1. ScTi3C4 (space group Cmmm, orthorhombic), under biaxial strain of -1.5% in the (010) plane: PBEsol largest Sc–ligand distance in the first coordination shell 2.242 Å, out-of-plane strain normal to (010) 0.697 %
2. Sc2Ti2O7 (space group C2/m, monoclinic), -0.75% [100] uniaxial strain: PBEsol largest Sc–ligand distance in the first coordination shell 2.161 Å, average transverse strain 0.324 %
3. bismuth scandate (space group Pnma, orthorhombic), +3% [100] uniaxial strain: PBEsol largest Sc–ligand distance in the first coordination shell 2.153 Å, average transverse strain -0.911 %
4. YSc2In2N5 (space group Imm2), +2% biaxial strain in the (001) plane: r2SCAN largest Sc–ligand distance in the first coordination shell 2.388 Å, out-of-plane strain normal to (001) -0.998 %
5. scandia (space group C2/m, monoclinic), -3.6% [001] uniaxial strain: r2SCAN largest Sc–ligand distance in the first coordination shell 2.376 Å, average transverse strain 0.796 %
6. YScGa4N6 (space group Cm, monoclinic), under biaxial strain of +1.6% in the (100) plane: r2SCAN largest Sc–ligand distance in the first coordination shell 2.135 Å, out-of-plane strain normal to (100) -1.606 %
7. LaScAl2O6 (space group Imm2, orthorhombic), under biaxial strain of +4.5% in the (010) plane: PBEsol largest Sc–ligand distance in the first coordination shell 2.289 Å, out-of-plane strain normal to (010) -3.091 %
8. Sc2InAlN4 (space group Pmmm, orthorhombic), external pressure of 15 GPa: PBEsol largest Sc–ligand distance in the first coordination shell 2.192 Å, relative volume variation -6.089 %